{"compound": "monoclinic HfO2", "system": "Hf-site Cr (Cr(Hf)), spin magnetic moments of 2 and 3 μB in charge states 0 and -1, respectively", "method": "r²SCAN", "remark": "such values missed their lab check", "reorganization energy in charge state 0, from the optimized geometry of charge state -1 [eV]": 0.89, "S_HR in charge state 0, from the geometry of charge state -1": 19, "effective harmonic phonon energy of the q = 0 potential energy curve in the 0/-1 configuration coordinate diagram [meV]": 39, "reorganization energy in charge state -1, from the optimized geometry of charge state 0 [eV]": 1.09, "S_HR in charge state -1, from the geometry of charge state 0": 24, "effective harmonic phonon energy of the q = -1 potential energy curve in the 0/-1 configuration coordinate diagram [meV]": 40}
{"compound": "zinc-blende SiGe", "space_group": "No. 216", "system": "Si monovacancy (V(Si)), ordered compound, not a random alloy, M_tot(q = +1) = 1 μB, M_tot(q = 0) = 0 μB", "method": "r²SCAN", "remark": "the spin is unsure; from an extrapolated curve; such values missed their lab check", "reorganization energy in charge state +1, from the optimized geometry of charge state 0 [eV]": 0.14, "S_HR in charge state +1, from the geometry of charge state 0": 15}
{"compound": "β-Si3N4", "system": "interstitial C atom (C(i)), M_tot = 1 μ_B at q = -1, M_tot = 0 μ_B at q = -2, metastable state at q = -1", "method": "HSE", "remark": "such values missed their lab check", "reorganization energy in charge state -1, from the optimized geometry of charge state -2 [eV]": 1.40, "S_HR in charge state -1, from the geometry of charge state -2": 37, "effective harmonic phonon energy of the q = -1 potential energy curve in the -1/-2 configuration coordinate diagram [meV]": 33, "reorganization energy in charge state -2, from the optimized geometry of charge state -1 [eV]": 1.29, "S_HR in charge state -2, from the geometry of charge state -1": 24, "effective harmonic phonon energy of the q = -2 potential energy curve in the -1/-2 configuration coordinate diagram [meV]": 49}
{"compound": "monoclinic InGaZnO4", "space_group": "No. 10", "system": "oxygen–indium divacancy (V(O)–V(In)), in the cation-ordered cell, at the In site with 6 O nearest neighbours (average bond 2.19 Å) and the O site with 3 In and 1 Zn nearest neighbours (average bond 2.12 Å), spin moment 1 μB for charge +2 and 2 μB for charge +1, with the charge-+1 state metastable", "method": "r²SCAN", "remark": "one charge is never the lowest (negative U); a lower electronic state was found; one charge would lose its carrier to a band; such values missed their lab check", "reorganization energy in charge state +2, from the optimized geometry of charge state +1 [eV]": 0.83, "S_HR in charge state +2, from the geometry of charge state +1": 40, "effective harmonic phonon energy of the q = +2 potential energy curve in the +2/+1 configuration coordinate diagram [meV]": 16, "effective harmonic phonon energy of the q = +1 potential energy curve in the +2/+1 configuration coordinate diagram [meV]": 12, "luminescence band width at 0 K for capture of a hole by the defect with charge +1 [eV]": 0.40}
{"compound": "c-Si", "system": "H-Zn pair (H(i)–Zn(Si)), spin magnetic moments of 1 and 0 μB in charge states 0 and -1, respectively", "method": "HSE", "remark": "from an extrapolated curve; such values missed their lab check", "reorganization energy in charge state 0, from the optimized geometry of charge state -1 [eV]": 0.12, "S_HR in charge state 0, from the geometry of charge state -1": 5.0}
{"compound": "α-quartz SiO2", "space_group": "P3221", "system": "Ga on Si's site, net spin 2 μB at charge +1 and 1 μB at charge 0, in a metastable form at charge 0", "method": "r²SCAN", "remark": "one charge would lose its carrier to a band; such values missed their lab check", "reorganization energy in charge state +1, from the optimized geometry of charge state 0 [eV]": 0.37, "S_HR in charge state +1, from the geometry of charge state 0": 4.0, "effective harmonic phonon energy of the q = +1 potential energy curve in the +1/0 configuration coordinate diagram [meV]": 29, "reorganization energy in charge state 0, from the optimized geometry of charge state +1 [eV]": 0.39, "S_HR in charge state 0, from the geometry of charge state +1": 4.4, "effective harmonic phonon energy of the q = 0 potential energy curve in the +1/0 configuration coordinate diagram [meV]": 36}
{"compound": "4H-SiC", "space_group": "No. 186", "system": "vacancy-Mg pair (V(C)–Mg(Si)), hexagonal Si site plus cubic (k) C site, M(q = +1) = 1 μ_B, M(q = 0) = 0 μ_B", "method": "HISS", "remark": "such values missed their lab check", "reorganization energy in charge state +1, from the optimized geometry of charge state 0 [eV]": 0.46, "S_HR in charge state +1, from the geometry of charge state 0": 7.2, "effective harmonic phonon energy of the q = +1 potential energy curve in the +1/0 configuration coordinate diagram [meV]": 57, "reorganization energy in charge state 0, from the optimized geometry of charge state +1 [eV]": 0.53, "S_HR in charge state 0, from the geometry of charge state +1": 7.7, "effective harmonic phonon energy of the q = 0 potential energy curve in the +1/0 configuration coordinate diagram [meV]": 63}
{"compound": "wurtzite GaN", "space_group": "No. 186", "system": "vacancy-Sc pair (V(N)–Sc(Ga)), M_tot = 0 μ_B at q = +3, M_tot = 1 μ_B at q = +2, metastable state at q = +2", "method": "DD-r2SCAN", "remark": "the pair isn't bound at some charges; such values missed their lab check", "reorganization energy in charge state +3, from the optimized geometry of charge state +2 [eV]": 0.99, "reorganization energy in charge state +2, from the optimized geometry of charge state +3 [eV]": 1.07}
{"compound": "baddeleyite (ZrO2)", "system": "Zr-site Hg (Hg(Zr)), spin magnetic moments of 1 and 0 μB in charge states -1 and -2, respectively", "method": "HSE", "remark": "one charge is never the lowest (negative U); such values missed their lab check", "reorganization energy in charge state -1, from the optimized geometry of charge state -2 [eV]": 0.82, "S_HR in charge state -1, from the geometry of charge state -2": 25, "effective harmonic phonon energy of the q = -1 potential energy curve in the -1/-2 configuration coordinate diagram [meV]": 25, "reorganization energy in charge state -2, from the optimized geometry of charge state -1 [eV]": 0.97, "S_HR in charge state -2, from the geometry of charge state -1": 30, "effective harmonic phonon energy of the q = -2 potential energy curve in the -1/-2 configuration coordinate diagram [meV]": 26}
{"compound": "bixbyite In2O3", "system": "In monovacancy (V(In)), indium site having 6 oxygen neighbours, mean distance 2.19 Å, excess of spin-up over spin-down worth 0 μB at charge -1 and 1 μB at charge -2, charge -1 relaxed to a metastable form", "method": "HISS", "remark": "one charge is never the lowest (negative U); a lower electronic state was found; from an extrapolated curve; such values missed their lab check", "reorganization energy in charge state -2, from the optimized geometry of charge state -1 [eV]": 3.88}
{"compound": "corundum (Al2O3)", "system": "interstitial Ir atom (Ir(i)), spin magnetic moments of 0 and 1 μB in charge states -1 and -2, respectively", "method": "HSE", "remark": "the same atoms are lower as another defect; from an extrapolated curve; such values missed their lab check", "reorganization energy in charge state -2, from the optimized geometry of charge state -1 [eV]": 2.55}